| Compound | System | Functional | Remark | Result |
|---|---|---|---|---|
| amorphous In-Zn oxide (In:Zn = 1:3) | Zn atom (bonded to 5 O; 3.68 Å from the defect) at an O vacancy with one H 2.4 Å away (charge -1; as H on metal; the missing O was bonded to 1 In and 3 Zn; the metals nearest to the vacant site are In at 1.7 Å, Zn at 1.8 Å, Zn at 2.0 Å, Zn at 2.3 Å and In at 3.3 Å) | r2SCAN meta-GGA | such values missed their lab check; a learned potential made the glass; it may ionize in a larger cell; metals trap two of the electrons, and in HSE06 such forms are almost never as stable as charge +1 | quadrupole coupling C_Q of ⁶⁷Zn 11.7 MHz; field-gradient asymmetry η 0.63 |
| amorphous In-Zn oxide (In:Zn = 1:5) | Zn atom (bonded to 4 O at 1.95 to 2.03 Å), defect-free, quenched sample 5 | LAK on r2SCAN geometries | such values missed their lab check; a learned potential made the glass | quadrupole coupling C_Q of ⁶⁷Zn 19.1 MHz |
| amorphous Ga-Zn-O with Ga:Zn = 1:2 | Zn atom (bonded to 4 O; 2.40 Å from the defect) at an O vacancy holding one H (charge +1; as H on metal; the missing O was bonded to 1 Ga and 3 Zn; nearest metals Ga at 1.8 Å, Zn at 2.3 Å, Zn at 2.4 Å, Zn at 2.5 Å and Zn at 3.6 Å) | HSE06 on r2SCAN geometries | such values missed their lab check; a learned potential made the glass | quadrupole coupling C_Q of ⁶⁷Zn -25.1 MHz |
| amorphous In-Zn-O with In:Zn = 1:1 | Zn atom (bonded to 4 O; 3.26 Å from the defect) at an O vacancy (charge 0; the missing O was bonded to 4 In; nearest metals In at 1.4 Å, In at 2.0 Å, In at 2.4 Å, In at 2.5 Å and Zn at 3.3 Å) | HSE06 on r2SCAN geometries | such values missed their lab check; a learned potential made the glass | quadrupole coupling C_Q of ⁶⁷Zn 17.0 MHz |
| amorphous Ga-Zn-O with Ga:Zn = 1:1 | Zn atom (bonded to 4 O; 2.92 Å from the defect) at an O vacancy holding two H (charge +2; as one H on metal and a hydroxyl; the missing O was bonded to 1 Ga and 2 Zn; nearest metals Ga at 1.7 Å, Zn at 2.1 Å, Zn at 2.1 Å, Zn at 2.9 Å and Zn at 3.8 Å) | LAK on r2SCAN geometries | such values missed their lab check; a learned potential made the glass | quadrupole coupling C_Q of ⁶⁷Zn 27.7 MHz |
| a-InGaZnO (In:Ga:Zn = 1:4:1) | Zn atom (bonded to 4 O; 3.28 Å from the defect) at interstitial H (charge -1; as H on metal; nearest metals In at 1.8 Å, Ga at 2.2 Å, Ga at 2.5 Å, Ga at 2.7 Å and In at 2.8 Å) | r2SCAN meta-GGA | such values missed their lab check; a learned potential made the glass; usually not the lowest form at this charge; includes a lasting rearrangement of the glass | quadrupole coupling C_Q of ⁶⁷Zn -18.2 MHz; field-gradient asymmetry η 0.39 |
| amorphous Ga-Zn-O with Ga:Zn = 1:5 | Zn atom (bonded to 3 O and 1 H; to 4 O without the defect; 1.89 Å from the defect) at an O vacancy holding one H (charge +1; as H on metal; the missing O was bonded to 2 Ga and 1 Zn; nearest metals Ga at 1.7 Å, Zn at 2.0 Å, Ga at 2.9 Å, Zn at 3.1 Å and Ga at 3.4 Å) | HSE06 on r2SCAN geometries | such values missed their lab check; a learned potential made the glass | quadrupole coupling C_Q of ⁶⁷Zn 27.0 MHz |
| amorphous In-Zn oxide (In:Zn = 2:1) | Zn atom (bonded to 4 O; 3.96 Å from the defect) at an O vacancy holding one H (charge -1; as H on metal; the missing O was bonded to 2 In and 1 Zn; nearest metals In at 1.4 Å, In at 2.0 Å, Zn at 3.1 Å, Zn at 3.2 Å and In at 3.7 Å) | r2SCAN meta-GGA | such values missed their lab check; a learned potential made the glass; metals trap two of the electrons, and in HSE06 such forms are almost never as stable as charge +1; includes a lasting rearrangement of the glass | quadrupole coupling C_Q of ⁶⁷Zn 32.6 MHz; field-gradient asymmetry η 0.36 |
| a-InGaZnO (In:Ga:Zn = 5:1:6) | Zn atom (bonded to 5 O; 3.97 Å from the defect) at interstitial H (charge +1; as a hydroxyl; nearest metals Zn at 2.5 Å, Zn at 2.5 Å, Zn at 2.5 Å, Zn at 2.6 Å and Zn at 2.8 Å) | HSE06 on r2SCAN geometries | such values missed their lab check; a learned potential made the glass; includes a lasting rearrangement of the glass; the sign means little, as η is near 1 | quadrupole coupling C_Q of ⁶⁷Zn -25.3 MHz |
| a-InGaZnO (In:Ga:Zn = 2:1:1) | Zn atom (bonded to 4 O at 1.91 to 2.12 Å), quenched sample no. 8, free of defects | r2SCAN with semicore states | such values missed their lab check; a learned potential made the glass; the sign means little, as η is near 1 | quadrupole coupling C_Q of ⁶⁷Zn -22.9 MHz |
| a-InGaZnO (In:Ga:Zn = 1:3:6) | Zn atom (with a share of the trapped electrons; neighbours O at 1.91, 2.00 and 2.12 Å; nearest metal Zn at 2.48 Å; 3.45 Å from the defect) at interstitial H (charge -1; as a hydroxyl; nearest metals Zn at 2.4 Å, Ga at 2.4 Å, Zn at 2.5 Å, Zn at 2.6 Å and Ga at 2.6 Å) | HSE06 on r2SCAN geometries | such values missed their lab check; a learned potential made the glass; metals trap two of the electrons, and in HSE06 such forms are almost never as stable as charge +1; includes a lasting rearrangement of the glass; the sign means little, as η is near 1 | quadrupole coupling C_Q of ⁶⁷Zn 19.2 MHz; field-gradient asymmetry η 0.97 |
| amorphous In-Ga-Zn oxide (In:Ga:Zn = 2:1:3) | Zn atom (bonded to 4 O; 2.87 Å from the defect) at interstitial H (charge -1; as H on metal; nearest metals Zn at 1.5 Å, Zn at 1.8 Å, Zn at 1.9 Å, Zn at 2.9 Å and Zn at 3.4 Å) | LAK on r2SCAN geometries | such values missed their lab check; a learned potential made the glass; usually not the lowest form at this charge; includes a lasting rearrangement of the glass; the sign means little, as η is near 1 | quadrupole coupling C_Q of ⁶⁷Zn -14.8 MHz |
| a-InGaZnO (In:Ga:Zn = 2:1:2) | Zn atom (bonded to 4 O at 1.86 to 2.02 Å), quenched sample no. 6, free of defects | LAK on r2SCAN geometries | such values missed their lab check; a learned potential made the glass | quadrupole coupling C_Q of ⁶⁷Zn -23.0 MHz |
| amorphous In-Zn-O with In:Zn = 1:2 | Zn atom (bonded to 4 O; 3.18 Å from the defect) at interstitial H (charge -1; as H on metal; nearest metals Zn at 1.6 Å, Zn at 1.7 Å, Zn at 3.2 Å, Zn at 3.2 Å and Zn at 3.2 Å) | r2SCAN meta-GGA | such values missed their lab check; a learned potential made the glass; usually not the lowest form at this charge | quadrupole coupling C_Q of ⁶⁷Zn -18.6 MHz; field-gradient asymmetry η 0.78 |
| amorphous In-Ga-Zn oxide (In:Ga:Zn = 1:1:4) | Zn atom (bonded to 5 O at 1.96 to 2.27 Å), defect-free, quenched sample 5 | r2SCAN with semicore states | such values missed their lab check; a learned potential made the glass | quadrupole coupling C_Q of ⁶⁷Zn -17.5 MHz |
| amorphous Ga-Zn oxide (Ga:Zn = 2:1) | Zn atom (bonded to 4 O at 1.93 to 2.31 Å), defect-free, quenched sample 3 | r2SCAN with semicore states | such values missed their lab check; a learned potential made the glass | quadrupole coupling C_Q of ⁶⁷Zn 35.1 MHz |
| a-InGaZnO (In:Ga:Zn = 3:1:1) | Zn atom (bonded to 4 O; 2.71 Å from the defect) at interstitial H (charge -1; as a hydroxyl; nearest metals Zn at 2.5 Å, Ga at 2.7 Å, In at 2.7 Å, Zn at 2.7 Å and In at 2.9 Å) | HSE06 on r2SCAN geometries | such values missed their lab check; a learned potential made the glass; it may ionize in a larger cell; metals trap two of the electrons, and in HSE06 such forms are almost never as stable as charge +1 | quadrupole coupling C_Q of ⁶⁷Zn 20.2 MHz |
| a-InGaZnO (In:Ga:Zn = 1:1:2) | Zn atom (bonded to 4 O; 3.89 Å from the defect) at an O vacancy (charge 0; the missing O was bonded to 2 Ga and 1 Zn; nearest metals Ga at 1.5 Å, Ga at 1.7 Å, Zn at 2.0 Å, Zn at 3.5 Å and Ga at 3.6 Å) | LAK on r2SCAN geometries | such values missed their lab check; a learned potential made the glass | quadrupole coupling C_Q of ⁶⁷Zn -14.1 MHz |
| amorphous In-Ga-Zn oxide (In:Ga:Zn = 1:2:1) | Zn atom (bonded to 4 O; 4.00 Å from the defect) at an O vacancy holding one H (charge -1; as H on metal; the missing O was bonded to 2 In and 1 Ga; nearest metals Zn at 1.6 Å, Ga at 1.7 Å, In at 2.3 Å, In at 2.5 Å and In at 3.7 Å) | LAK on r2SCAN geometries | such values missed their lab check; a learned potential made the glass; metals trap two of the electrons, and in HSE06 such forms are almost never as stable as charge +1 | quadrupole coupling C_Q of ⁶⁷Zn 11.8 MHz |
| amorphous Ga-Zn-O with Ga:Zn = 5:1 | Zn atom (bonded to 4 O; 2.78 Å from the defect) at an O vacancy holding one H (charge +1; as H on metal; the missing O was bonded to 3 Ga; nearest metals Ga at 1.8 Å, Ga at 1.8 Å, Ga at 2.0 Å, Zn at 2.9 Å and Ga at 3.0 Å) | HSE06 on r2SCAN geometries | such values missed their lab check; a learned potential made the glass; the sign means little, as η is near 1 | quadrupole coupling C_Q of ⁶⁷Zn -12.3 MHz |
| a-InGaZnO (In:Ga:Zn = 3:1:2) | Zn atom (bonded to 4 O; 3.57 Å from the defect) at an O vacancy holding one H (charge -1; as H on metal; the missing O was bonded to 1 In and 2 Zn; nearest metals Zn at 1.8 Å, In at 1.9 Å, Zn at 1.9 Å, In at 3.1 Å and Ga at 3.5 Å) | r2SCAN meta-GGA | such values missed their lab check; a learned potential made the glass; it may ionize in a larger cell; metals trap two of the electrons, and in HSE06 such forms are almost never as stable as charge +1 | quadrupole coupling C_Q of ⁶⁷Zn -28.3 MHz; field-gradient asymmetry η 0.59 |
| a-InGaZnO (In:Ga:Zn = 1:3:2) | Zn atom (bonded to 5 O at 1.95 to 2.33 Å), quenched sample no. 6, free of defects | r2SCAN with semicore states | such values missed their lab check; a learned potential made the glass | quadrupole coupling C_Q of ⁶⁷Zn 21.9 MHz |